IGZO (P2/m), Al(Ga)-v(Zn) associate, Ga and Zn ordered in rows, charge -1, spin 1/2, about C1 symmetry, nucleus: In with 6 O at 2.10 to 2.26 Å, 4.64 Å from the atom with the most spin / HSE06 (remark: this charge is never the stable one; the isotropic part lacks core polarization) / ¹¹⁵In hyperfine A-tensor eigenvalue with the smallest absolute value -15.1 MHz / principal ¹¹⁵In hyperfine coupling constant of intermediate magnitude -16.5 MHz / principal ¹¹⁵In hyperfine coupling constant of largest magnitude -16.7 MHz